Computed values

aqueous-phase Si-N cleavage by HF + H<sub>3</sub>PO<sub>4</sub> in Si(NH<sub>2</sub>)<sub>3</sub>-N(SiH<sub>3</sub>)<sub>2</sub> (SiN cluster model), +3 explicit H2O, [etchant] = 1 mol/L, preassociated, alternative path 2 (not the lowest), associative / ωB97M-V/C-PCM//B3LYP-D4 (remark: this method missed its lab check; rough, as a constrained structure stands in for a saddle; ωB97M-V's Si-N barriers are far below those from measured etch rates) / Gibbs free energy barrier at 25 °C (largest rise from the reactants or any preceding minimum): 124.1 kJ mol⁻¹
Ti at an Zr site in a-Ru<sub>50</sub>Zr<sub>50</sub>, arithmetic mean over sites / PBEsol on r2SCAN geometries (remark: the same calculation in r2SCAN missed its lab check; a learned potential made the glass; only 1 site gave a value; sites were chosen for an easy hop of the host's atom) / E<sub>a</sub>(vacancy hop) − E<sub>a</sub>(Zr self-hop), from barrier difference minus vacancy binding: 0.18 eV
organosilicate glass (SiCOH) in porous form (methyl:Si = 2:3, cell formula Si<sub>27</sub>C<sub>18</sub>O<sub>45</sub>H<sub>54</sub>), reaction Si-O + CH3OH → Si-OCH3 + H-O of one molecule with one Si-O bond, for one 1.61 Å Si–O bond chosen for its low-energy transition state, attacked Si coordinated by 4 O, leaving O by 2 Si, Si–O–Si angle 148° / transition-state theory on r2SCAN+rVV10 (remark: not checked against measurements; the glass is a bond-switching model; may be several orders of magnitude too high; no tunnelling or back reaction) / common logarithm of the rate constant in s⁻¹ at T = 25 °C, given a molecule neighboring the bond: -5.4 / base-10 logarithm of the per-bond reaction rate in s⁻¹ under equilibrium with the gas phase (p = 1 bar, T = 25 °C): -8.0
reaction SiH<sub>3</sub>N(CH<sub>3</sub>)<sub>2</sub>* → N(CH<sub>3</sub>)<sub>2</sub>* + SiH<sub>3</sub>* on Si-terminated NiSi<sub>2</sub>(111) whose surface already holds 5.2 CH<sub>2</sub>CHCH<sub>2</sub> per nm², lateral cell area: 1.15 nm² / r2SCAN+rVV10//rev-vdW-DF2 (remark: the same calculation in rev-vdW-DF2 missed its lab check on clean surfaces' barriers; the layer has a lower arrangement that the search missed; the barrier may be too high, as the path starts above the reactants' lowest state; the surface itself rearranges; the search may have missed a lower arrangement of the layer; the path may rise further; only an estimate, as no saddle converged) / transition-state energy relative to the gas-phase reactant: 2.02 eV
F-43m phase of BP with Te-for-P substitution at 3.12% of the P positions (doping level 1.3×10²¹ cm⁻³), neutral dopants arranged periodically, fixed undoped r2SCAN cell, without spin-orbit interaction / DFT (r2SCAN) (remark: not checked against measurements) / E<sub>F</sub> − E<sub>C</sub>: 0.301 eV
P21/c HfO<sub>2</sub> with 6.25% of the cations replaced by Sr and 12.5% by Nb, zero external stress, random alloy modelled by one Hf<sub>26</sub>Nb<sub>4</sub>Sr<sub>2</sub>O<sub>64</sub> SQS / r2SCAN+rVV10 / mean Born effective charge on Nb atoms: 6.05 e / mean Born effective charge on Hf atoms: 5.20 e / mean Born effective charge on Sr atoms: 2.64 e / mean Born effective charge on O atoms: -2.57 e
monoclinic zirconium(IV) oxide, V<sub>O</sub>-Ti<sub>Zr</sub> pair, most favourable atomic arrangement for each defect charge / hybrid DFT (HSE06) (remark: the supercell may bias an open shell's anisotropy; not checked against measurements) / change in defect formation energy at -1.5% volumetric strain under hydrostatic deformation, charge state 0: -77 meV / change in defect formation energy at +1.5% volumetric strain under hydrostatic deformation, charge state 0: 74 meV / formation energy at -2% (001) biaxial strain relative to the unstrained crystal, q = 0: -118 meV / formation energy at +2% (001) biaxial strain relative to the unstrained crystal, q = 0: 45 meV / ΔE<sub>f</sub> (q = 0) at -1% strain under uniaxial stress along [100]: -10 meV / ΔE<sub>f</sub> (q = 0) at +1% strain under uniaxial stress along [100]: 7 meV
the reaction HCOOH* → HCO* + OH* on Ru(10-15) precovered with 1.2 dmbd per nm², 1.69 nm² cell, dmbd: 2,3-dimethylbutadiene / optB88-vdW//rev-vdW-DF2 (remark: not checked against measurements; an adsorbed state may be short-lived) / energy of reaction with all species adsorbed separately: -1.05 eV
OH-terminated α-cristobalite SiO<sub>2</sub>(101) with 4.9 single Si-OH groups per nm², band of the torsion of OH bonded to Si (one mode per cell) at the reacting site after the step O-MoCl4* + SiH4 → O-MoHCl3* + SiH3Cl (earlier: MoCl5 binds at O-H and loses Cl as HCl), A<sub>cell</sub> = 1.6 nm² / rev-vdW-DF2 (remark: not checked against measurements; the product may have lower forms) / infrared band strength per cell for out-of-plane polarisation: 2.9 km/mol
hydroxylated wurtzite ZnO(0001), with 5.6 bridging OH per nm², surface O atom (bonded to Zn, and to Sn of the adsorbate; 0.7 Å above the adsorbate-free surface's top heavy atom) beside the adsorbed product of the step O-H* + Sn(tBu)(NMe2)3 → O-Sn(tBu)(NMe2)2* + HNMe2, coverage 0.92 per nm² / r2SCAN ΔSCF on r2SCAN+rVV10 geometries (remark: its lab check passed, but had no case like this; the slab has an unscreened polarization field; the slab's own field lowers the top's lines by roughly 0.2 eV against the substrate's; the product may have lower forms) / O 1s binding energy (referenced to the vacuum level of the adsorbate-free surface, calibrated to one measured line): 532.04 eV / oxygen 1s core-electron binding energy shift (ΔCEBE) from the same level in the substrate: -1.23 eV / initial-state contribution to the O 1s core-level shift relative to the substrate peak: -1.20 eV
bare Au(111), band of the skeletal bend at N bonded to two Au and two C (mixed with the antisymmetric Au-N stretch of N bonded to two Au and two C; the lower in wavenumber of 2 such; one mode per cell) at the reacting site after the step SiMe3(NMe2) → SiMe3* + NMe2*, 1.2 nm² cell / r2SCAN+rVV10 (remark: not checked against measurements; the real surface's full reconstruction is left out; the product may have lower forms) / infrared band strength per cell for out-of-plane polarisation: 0.1 km/mol
BaSnO3 in Pm-3m, cubic perovskite structure, in tension along [111], other stresses relaxed / DFT (r2SCAN) (remark: past the first instability in r2SCAN) / ΔV/V<sub>0</sub> at 27.5% tensile strain: 18.1 % / ΔV/V<sub>0</sub> at 30% tensile strain: 20.1 % / ΔV/V<sub>0</sub> at 32.5% tensile strain: 21.9 % / ΔV/V<sub>0</sub> at 35% tensile strain: 23.9 % / ΔV/V<sub>0</sub> at 37.5% tensile strain: 25.9 % / ΔV/V<sub>0</sub> at 40% tensile strain: 27.8 %
Cu in Fm-3m, adsorbed atomic Br on the (100) surface, unreconstructed, with the step along [011], on the vicinal (9 -1 1) surface with terraces 11.4 Å wide, one Br per 7.6 Å of step, with Br in the terrace's middle, bonded to 1 Cu of the terrace / DFT (PBEsol) (remark: not checked against measurements; on a coarse k-mesh; may be a saddle) / energy above the most favorable binding site at the terrace center: 0.61 eV
MoO<sub>2</sub>Br<sub>2</sub>* → MoO<sub>2</sub>Br* + Br* on Mo(110) precovered with 23.2 B/nm², lateral cell area: 1.12 nm² / RPBE//rev-vdW-DF2 (remark: a ligand has nearly left the adsorbed molecule; the saddle has no imaginary mode on a rigid slab) / intrinsic activation energy of the surface step, from the adsorbed reactant: 0.09 eV
amorphous ternary oxide containing gallium and zinc in a mole ratio of 2 to 1, O atom (bonded to 3 Ga; 2.62 Å from the defect) at an O vacancy holding one H (charge -1; as H on metal; the missing O was bonded to 3 Ga; nearest metals Ga at 1.2 Å, Ga at 1.8 Å, Ga at 2.8 Å, Ga at 2.9 Å and Zn at 3.5 Å) / HSE06 on r2SCAN geometries (remark: such values missed their lab check; a learned potential made the glass; metals trap two of the electrons) / ¹⁷O NMR quadrupolar coupling parameter C_Q: 5.37 MHz
PbZr<sub>0.5</sub>Ti<sub>0.5</sub>O<sub>3</sub>(001) thin-film capacitor (polar tetragonal P4mm phase) with Ni-terminated NiAl(001) electrodes at zero bias (short circuit), 17 cation planes thick, ending in (Zr,Ti)O2, ordered alloy, CsCl-type NiAl strained to fit the film, abrupt single-domain model, planes counted from the interface that the polarization points away from / r2SCAN+rVV10 (remark: not checked against measurements) / out-of-plane polar cation–anion displacement δ<sub>z</sub> in cation plane 1: 0.31 Å / out-of-plane polar cation–anion displacement δ<sub>z</sub> in cation plane 2: 0.36 Å / out-of-plane polar cation–anion displacement δ<sub>z</sub> in cation plane 3: 0.31 Å / out-of-plane polar cation–anion displacement δ<sub>z</sub> in cation plane 4: 0.40 Å / out-of-plane polar cation–anion displacement δ<sub>z</sub> in cation plane 5: 0.31 Å / out-of-plane polar cation–anion displacement δ<sub>z</sub> in cation plane 6: 0.40 Å
a single Pd adatom on bare tetragonal W2N(001), of the β-Mo2N type / rev-vdW-DF2 (remark: the same calculation in r2SCAN+rVV10 missed its lab check on metal adatoms; the surface is metastable, as it has a lower form) / energy change on adsorbing an isolated atom on the surface (negative if bound): -4.521 eV
the reaction Ru(dmbd)(CO)2* → Ru(dmbd)(CO)* + CO* on Al/Ru-terminated RuAl(110), dmbd: 2,3-dimethylbutadiene / harmonic transition-state theory on optB88-vdW//rev-vdW-DF2 (remark: the same calculation in rev-vdW-DF2 missed its lab check on barriers) / log10 k<sub>fwd</sub> (s⁻¹) at 200 °C: 10.8 / log10 k<sub>fwd</sub> (s⁻¹) at 300 °C: 11.3 / log10 k<sub>fwd</sub> (s⁻¹) at 400 °C: 11.6 / log10 of the reverse rate coefficient in s⁻¹ per surface site at 300 °C, for unit coverages of the reacting species: 6.7
vacancy on an O site with F incorporated, near the interface of Al<sub>2</sub>O<sub>3</sub> on GaAs(001) with Ga termination, 0.1 Å into the amorphous Al2O3 from interface 1, the upper cation-terminated (001) face of GaAs against Al2O3 / hybrid DFT (HSE06) (remark: one site in one model; a metastable level; this method missed its lab check) / ε(0/-1) − E<sub>VBM</sub>, GaAs: 0.47 eV
amorphous ternary oxide containing gallium and zinc in a mole ratio of 5 to 1, O atom (bonded to 2 Ga and 1 Zn; to 3 Ga and 1 Zn without the defect; 3.19 Å from the defect) at an O vacancy holding one H (charge -1; as H on metal; the missing O was bonded to 3 Ga; nearest metals Ga at 1.9 Å, Ga at 2.0 Å, Ga at 2.5 Å, Ga at 2.9 Å and Zn at 3.0 Å) / DFT (r2SCAN) (remark: not checked against measurements; a learned potential made the glass; metals trap two of the electrons; includes a lasting rearrangement of the glass; without the cell's charged background, about 0.2 eV higher per unit of positive charge; with the core hole its sign may differ) / O 1s binding energy shift in the initial-state approximation, relative to the O mean in the pristine film: -0.26 eV / initial-state O 1s core-level binding energy shift relative to the same atom in the defect-free structure: -0.10 eV
Al3Hf in I4/mmm, free-standing 1.88 nm thick (112) film, D022 structure, 8 atomic layers / RPBE on rescaled r2SCAN geometries / Fermi-level DOS per atom: 0.384 states/(eV atom)
CH<sub>2</sub>NCHCH* → CHCHN* + CH<sub>2</sub>* on Al-terminated Ni<sub>2</sub>Al<sub>3</sub>(10-11) / r2SCAN+rVV10//rev-vdW-DF2 (remark: not checked against measurements) / energy of reaction with all species adsorbed separately: -0.99 eV
slab model of the antipolar orthorhombic Pbca Hf<sub>0.5</sub>Zr<sub>0.5</sub>O<sub>2</sub> (211) surface (free-standing, 5 cation layers), indexing cell: 10.0 × 5.2 × 5.1 Å, cation order: alternating Hf/Zr planes, biaxial strain: -1.5%, adsorbates: none / LDA on r2SCAN+rVV10 geometries (remark: not checked against measurements) / E<sub>surf</sub> (mean of both faces, relative to the equally strained crystal): 1.42 J/m^2 / energy relative to the unstrained bulk monoclinic (P21/c) phase: 413.2 meV per cation / parent-crystal energy at the film's strain, referenced to the bulk monoclinic P21/c phase at zero strain: 24.9 meV per cation / abs. face-to-face vacuum-level offset: 0.05 eV
amorphous In-Ga-Zn oxide (In:Ga:Zn = 1:4:1), O atom (bonded to 3 Ga; 3.34 Å from the defect) at an O vacancy holding one H (charge +1; as H on metal; the missing O was bonded to 1 In, 1 Ga and 1 Zn; nearest metals Ga at 1.9 Å, In at 2.2 Å, Zn at 2.2 Å, Ga at 3.4 Å and Ga at 3.6 Å) / HSE06 on r2SCAN geometries (remark: such values missed their lab check; a learned potential made the glass) / ¹⁷O NMR quadrupolar coupling parameter C_Q: 4.50 MHz
niobium diboride in P6/mmm, no. 191, Hf<sub>Nb</sub> / DFT (r2SCAN) / QTAIM atomic charge q(Hf): 1.72 e / Hf magnetic moment: 0 Bohr magnetons / V<sub>rel</sub>: 1.7 Å³ / shortest Hf-B interatomic distance: 2.45 Å / shortest Hf-Nb interatomic distance: 3.11 Å
monoclinic HfO2 in P21/c, Mg on Hf's site next to Ta on Hf's site, charge -2, spin 1/2, about C1 symmetry, nucleus: O with 1 Ta at 1.98 Å, 1 Hf at 2.00 Å and 1 Mg at 2.04 Å, 1.98 Å from the atom with the most spin / hybrid DFT (HSE06) / smallest-magnitude principal value of the ¹⁷O hyperfine tensor: -0.89 MHz / intermediate-magnitude principal value of the ¹⁷O hyperfine tensor: 3.29 MHz / ¹⁷O principal hyperfine coupling constant (largest in magnitude): 5.89 MHz / core correction A<sub>1c</sub> to the ¹⁷O Fermi-contact hyperfine coupling: -0.94 MHz
amorphous 3:2:1 indium-gallium-zinc oxide, In atom (bonded to 6 O; 3.03 Å from the defect) at interstitial H (charge +1; as a hydroxyl; nearest metals In at 2.5 Å, Zn at 2.5 Å, Zn at 2.8 Å, In at 2.9 Å and In at 3.0 Å) / DFT (r2SCAN) (remark: not checked against measurements; a learned potential made the glass; without the cell's charged background, about 0.2 eV higher per unit of positive charge; with the core hole its sign may differ) / In 1s binding energy shift in the initial-state approximation, relative to the In mean in the pristine film: 0.16 eV / initial-state In 1s core-level binding energy shift relative to the same atom in the defect-free structure: 0.20 eV
α-aluminum(III) oxide in R-3c, no. 167, Ga<sub>Al</sub>-Cl<sub>O</sub> pair, charge 0, spin 1/2, about C1 symmetry, nucleus: Cl with 3 Al at 2.13 to 2.23 Å and 1 Ga at 2.43 Å, part of the defect, 2.43 Å from the atom with the most spin / r2SCAN on HSE06 geometries (remark: this charge is never the stable one) / Voronoi atomic spin population ρ: 0.046 electrons
ZB AlN containing 8.33% magnesium and 4.17% vanadium (cation basis), zero external stress, random alloy modelled by one Al<sub>42</sub>Mg<sub>4</sub>V<sub>2</sub>N<sub>48</sub> SQS / DFT (r2SCAN) (remark: not checked against measurements) / E − E<sub>wz</sub>: 91.5 meV per formula unit
Ti2AlC in P63/mmc, interstitial N, under 1 bar of N2, if no compound forms / RPBE on rescaled r2SCAN geometries (remark: not checked against measurements; beyond the dilute limit, so only a formal value) / log₁₀ solubility of N (N/host atomic ratio) at 100 °C: 5.8 / log₁₀ solubility of N (N/host atomic ratio) at 400 °C: 0.9 / log₁₀ solubility of N (N/host atomic ratio) at 800 °C: -1.2
iridium monosilicide in Pnma, no. 62, Cu diffusion via vacancies, Ir-substitutional, in a pair with V_Ir, axes chosen so that c > a > b / optB86b-vdW on r2SCAN geometries (remark: not checked against measurements; an upper bound; activation energies built on it missed their lab check) / migration barrier E<sub>m</sub> (∥ [010]): 2.85 eV / upper bound on the barrier to 3D long-range migration, E<sub>m</sub>: 2.88 eV / peak energy of the highest impurity–vacancy exchange step, measured from the most strongly bound impurity–vacancy pair: 2.34 eV
amorphous Ga2O3, Ga atom (bonded to 4 O and 1 H; to 5 O without the defect; 1.74 Å from the defect) at an O vacancy holding two H (charge +2; as one H on metal and a hydroxyl; the missing O was bonded to 3 Ga; nearest metals Ga at 1.8 Å, Ga at 1.9 Å, Ga at 2.3 Å, Ga at 3.0 Å and Ga at 3.7 Å) / DFT (r2SCAN) (remark: not checked against measurements; a learned potential made the glass; without the cell's charged background, about 0.2 eV higher per unit of positive charge; with the core hole its sign may differ) / Ga 1s binding energy shift in the initial-state approximation, relative to the Ga mean in the pristine film: 1.03 eV / initial-state Ga 1s core-level binding energy shift relative to the same atom in the defect-free structure: 1.31 eV